AcBi in Fm-3m, no. 225 by r²SCAN => calculated E_g 0.00 eV